Simulation summary

With r2SCAN+rVV10, we obtain for FeC₆N₂H₄Br₂ in No. 26 a 1s orbital population per H atom (occupied states) of 0.6, a band center ε_1s − E_VBM of occupied H states of -7.33 eV, a 4p orbital population per Br atom (occupied states) of 5.6 and a band center ε_4p − E_VBM of occupied Br states of -2.87 eV.
With DFT (r2SCAN), we obtain for Mg6InSn5 in Immm a 5p orbital population per Sn atom (occupied states) of 3.3 and a tin 5p band centre (filled states only, Fermi level at zero) of -3.04 eV.
Calculations on Rb₂KPbCl₆ in No. 14 with r2SCAN+rVV10 yield a 4p orbital population per Rb atom (occupied states) of 6.0, a band center ε_4p − E_VBM of occupied Rb states of -9.40 eV, a 3p orbital population per K atom (occupied states) of 6.0, a band center ε_3p − E_VBM of occupied K states of -12.13 eV, a 6s orbital population per Pb atom (occupied states) of 1.7 and a band center ε_6s − E_VBM of occupied Pb states of -6.68 eV.
Calculations on La₃YTi₄O₁₄ in No. 166 with DFT (r2SCAN) yield a 3d orbital population per Ti atom (occupied states) of 1.9, a band center ε_3d − E_VBM of occupied Ti states of -2.82 eV, a 2p orbital population per O atom (occupied states) of 4.8 and a band center ε_2p − E_VBM of occupied O states of -1.99 eV.
With r2SCAN+rVV10, we obtain for NaAgTiCl₆ in No. 149 a 4d orbital population per Ag atom (occupied states) of 9.9, a band center ε_4d − E_VBM of occupied Ag states of -1.68 eV, a 3d orbital population per Ti atom (occupied states) of 2.4, a 3p orbital population per Cl atom (occupied states) of 5.5 and a band center ε_3p − E_VBM of occupied Cl states of -2.84 eV.
Calculations on Ba4CaCu2Fe4F28 in C2 with r2SCAN+U yield a 5p orbital population per Ba atom (occupied states) of 6.0, a band center ε_5p − E_VBM of occupied Ba states of -9.60 eV, a 3d orbital population per Cu atom (occupied states) of 8.8, a band center ε_3d − E_VBM of occupied Cu states of -4.82 eV, a 3d orbital population per Fe atom (occupied states) of 5.5 and a band center ε_3d − E_VBM of occupied Fe states of -5.45 eV.
Calculations on Li₂PaCoH₈ in No. 10 with DFT (r2SCAN) yield a 1s orbital population per H atom (occupied states) of 1.2 and a hydrogen 1s band centre (filled states only, Fermi level at zero) of -5.35 eV.
With DFT (r2SCAN), we obtain for MgRhIn in No. 131 a 4d orbital population per Rh atom (occupied states) of 8.6, a rhodium 4d band centre (filled states only, Fermi level at zero) of -2.37 eV, a 5s orbital population per In atom (occupied states) of 1.4, an indium 5s band centre (filled states only, Fermi level at zero) of -5.88 eV, a 5p orbital population per In atom (occupied states) of 2.3 and an indium 5p band centre (filled states only, Fermi level at zero) of -2.77 eV.
With DFT (r2SCAN), we obtain for Mg₂IrZn in No. 59 a 5d orbital population per Ir atom (occupied states) of 8.7, an iridium 5d band centre (filled states only, Fermi level at zero) of -2.39 eV, a 3d orbital population per Zn atom (occupied states) of 10 and a zinc 3d band centre (filled states only, Fermi level at zero) of -7.56 eV.
Calculations on Cs4AgAuO in P21/m with DFT (r2SCAN) yield a 5p orbital population per Cs atom (occupied states) of 5.9, a band center ε_5p − E_VBM of occupied Cs states of -8.65 eV, a 4d orbital population per Ag atom (occupied states) of 10, a band center ε_4d − E_VBM of occupied Ag states of -3.02 eV, a 5d orbital population per Au atom (occupied states) of 10 and a band center ε_5d − E_VBM of occupied Au states of -2.51 eV.
Calculations on LiSrTiF6 in Cc with r2SCAN+U yield a 3d orbital population per Ti atom (occupied states) of 1.9, a band center ε_3d − E_VBM of occupied Ti states of -3.69 eV, a 2p orbital population per F atom (occupied states) of 5.7 and a band center ε_2p − E_VBM of occupied F states of -5.71 eV.
Calculations on CeRhC2 in P43 with DFT (r2SCAN) yield a 2p orbital population per C atom (occupied states) of 3.1 and a carbon 2p band centre (filled states only, Fermi level at zero) of -5.21 eV.
With r2SCAN+rVV10, we obtain for CsSbO3 in R-3 a 5p orbital population per Cs atom (occupied states) of 5.9, a band center ε_5p − E_VBM of occupied Cs states of -6.22 eV, a 5s orbital population per Sb atom (occupied states) of 0.7, a band center ε_5s − E_VBM of occupied Sb states of -7.31 eV, a 5p orbital population per Sb atom (occupied states) of 1.1 and a band center ε_5p − E_VBM of occupied Sb states of -3.70 eV.
With r2SCAN+U, we obtain for Ce2Te4O11 in C2/c a 5d orbital population per Ce atom (occupied states) of 1.1, a band center ε_5d − E_VBM of occupied Ce states of -5.39 eV, a 4f orbital population per Ce atom (occupied states) of 1.2, a band center ε_4f − E_VBM of occupied Ce states of -0.33 eV, a 5s orbital population per Te atom (occupied states) of 1.3 and a band center ε_5s − E_VBM of occupied Te states of -10.26 eV.
Calculations on BaCoGe2 in Cmcm with DFT (r2SCAN) yield a 4p orbital population per Ge atom (occupied states) of 3.2 and a germanium 4p band centre (filled states only, Fermi level at zero) of -2.39 eV.
Calculations on Th₆IrCl₁₅ in No. 229 with r2SCAN+rVV10 yield a 6d orbital population per Th atom (occupied states) of 2.2, a band center ε_6d − E_VBM of occupied Th states of -3.95 eV, a 5f orbital population per Th atom (occupied states) of 0.5, a band center ε_5f − E_VBM of occupied Th states of -3.61 eV, a 5d orbital population per Ir atom (occupied states) of 7.5 and a band center ε_5d − E_VBM of occupied Ir states of -3.46 eV.